Compound; Case; Theory; Remark; Result
hydroxylated monoclinic HfO₂(1̄11) surface (2.3 terminal OH/nm², 2.3 bridging OH/nm²); "C atom (in C12H15HfO; bonded to 3 H and C; one of 2 alike) of the adsorbed product of the step O-Hf(MeCp)2(OMe)* + H2O → O-Hf(MeCp)2(OH)* + MeOH (earlier: Hf(MeCp)2Me(OMe) binds at O-H and loses Me as CH4), at a coverage of 0.76/nm²"; r2SCAN ΔSCF on r2SCAN+rVV10 geometries; "not checked against measurements; the product may have lower forms"; core-level C 1s binding-energy shift (relative to C bonded to 3 H and C in gaseous Hf(MeCp)2Me(OMe)) -0.16 eV
α-cristobalite SiO2(101) with 4.9 Cl per nm²; "C atom (in CH3AlCl; bonded to 3 H and Al) of reacted AlMe2Cl (split into CH3AlCl2 (with Cl from the slab, on Cl) and CH3 (on Si)), coverage 0.61 per nm²"; HSE06 ΔSCF on r2SCAN+rVV10 geometries; "not checked against measurements; other products may be lower"; C 1s core-electron binding energy shift (ΔCEBE) relative to C attached to 3 H and Al in an isolated (CH3)2AlCl molecule -0.79 eV
clean Mo(110) surface; "C atom (in C6H6N; bonded to H and 2 C, and to 2 Mo of the surface; one of 2 alike) of the adsorbed product of the step aniline → NHPh* + H* (aniline dissociates at a bond to H), at a coverage of 0.89/nm²"; r2SCAN ΔSCF on r2SCAN+rVV10 geometries; "not checked against measurements; the product may have lower forms"; "core-level C 1s binding-energy shift (relative to C bonded to H and 2 C in gaseous aniline, C-C 1.39 to 1.40 Å, after adding the adsorbate-free surface's work function) -0.64 eV; initial-state part of the C 1s shift (relative to C bonded to H and 2 C in gaseous aniline, C-C 1.39 to 1.40 Å, after adding the adsorbate-free surface's work function) 2.15 eV; final-state (screening) part of the C 1s shift (relative to C bonded to H and 2 C in gaseous aniline, C-C 1.39 to 1.40 Å, after adding the adsorbate-free surface's work function) -2.79 eV"